DFT results

P replacing vanadium in VSe (P63/mmc) (1 in 18) was studied in DFT-r2SCAN (remark: not the ground state), where its lattice constant a equals 3.806 Å, its c-axis lattice parameter equals 6.197 Å, its average distance from the dopant site to its 8 nearest neighbors equals 2.906 Å and its change in average atomic volume equals 0.747 %.